We ran r2SCAN on the Be$_{15}$RuO$_{16}$ (041) surface in Cm, monoclinic and found that its E$_{surf}$ is 1.19 J m⁻². When the CoIn$_{8}$(PF$_{6}$)$_{7}$F$_{6}$ (121) surface in P$\bar{1}$, triclinic is calculated with r2SCAN (remark: perhaps lowered by a distortion), the E$_{surf}$ is 0.06 J m⁻². We ran r²SCAN+U on the CuMn$_{2}$O$_{5}$ (11$\bar{2}$) surface in C2/c, monoclinic (remark: may be polar) and found that its E$_{surf}$ is 1.15 J m⁻². When the (10-10) surface of Zr2GeN in P63/mmc is calculated with r2SCAN, the E$_{surf}$ is 1.41 J m⁻². When the (01-15) surface of Sm2Co5Ga2 in R-3m is calculated with r2SCAN, the E$_{surf}$ is 1.61 J m⁻². When the (120) surface of Mo12CrSi23 in P1 is calculated with r2SCAN, the E$_{surf}$ is 2.06 J m⁻². When the (011) surface of Ca7Ag(O2)8 in P1 is calculated with r2SCAN (remark: may be polar), the E$_{surf}$ is 0.64 J m⁻². When the CaPtGe (101) surface in Pnma, orthorhombic is calculated with r2SCAN, the E$_{surf}$ is 0.79 J m⁻². When the Pd$_{8}$Ga$_{2}$Te (113) surface in P4/mmm, tetragonal is calculated with r2SCAN, the E$_{surf}$ is 1.14 J m⁻². When the HfNb$_{2}$Re (015) surface in Immm, orthorhombic is calculated with r2SCAN, the E$_{surf}$ is 2.70 J m⁻². When the Zr$_{3}$O (10$\bar{1}$0) surface in R32, rhombohedral is calculated with r2SCAN, the E$_{surf}$ is 1.94 J m⁻². We ran r²SCAN+rVV10 on the AuSb (10$\bar{1}$1) surface in P6$_{3}$/mmc, hexagonal and found that its E$_{surf}$ is 0.64 J m⁻². We ran r²SCAN+rVV10 on the Ca$_{4}$Ti$_{4}$O$_{11}$ (112) surface in P1, triclinic and found that its E$_{surf}$ is 1.34 J m⁻². We ran r²SCAN+rVV10 on the (311) surface of SrCaTiNbO6 in F-43m and found that its E$_{surf}$ is 1.59 J m⁻². When the Ag$_{16}$In$_{7}$SbB$_{8}$S$_{32}$ (102) surface in I$\bar{4}$, tetragonal is calculated with r2SCAN, the E$_{surf}$ is 0.34 J m⁻². We ran r2SCAN on the Y$_{2}$Ni$_{2}$Al (011) surface in Immm, orthorhombic (no spin) and found that its E$_{surf}$ is 1.33 J m⁻². We ran r²SCAN+rVV10 on the ScB$_{4}$ (111) surface in P4/mbm, tetragonal and found that its E$_{surf}$ is 2.01 J m⁻². When the Sr$_{3}$Pd$_{4}$Sb$_{4}$ (105) surface in Immm, orthorhombic is calculated with r2SCAN, the E$_{surf}$ is 0.71 J m⁻². When the (1-10) surface of RhTe7Se32 in P1 is calculated with r²SCAN+rVV10 (remark: perhaps lowered by a distortion), the E$_{surf}$ is 0.22 J m⁻². When the Zr$_{4}$Zn$_{3}$ (11$\bar{2}$2) surface in P6/mmm, hexagonal is calculated with r2SCAN, the E$_{surf}$ is 1.79 J m⁻². We ran r2SCAN on the Hf$_{6}$CoAl$_{2}$ (11$\bar{2}$0) surface in P$\bar{6}$2m, hexagonal (no spin) and found that its E$_{surf}$ is 1.96 J m⁻². When the HfMoAl (010) surface in Imma, orthorhombic is calculated with r2SCAN, the E$_{surf}$ is 2.35 J m⁻². We ran r2SCAN on the (310) surface of Tb3Cu2Ge4 in C2/m and found that its E$_{surf}$ is 1.14 J m⁻². When the AgCuHgSiS$_{4}$ (001) surface in I$\bar{4}$, tetragonal is calculated with r²SCAN+rVV10 (remark: may be polar), the E$_{surf}$ is 1.23 J m⁻².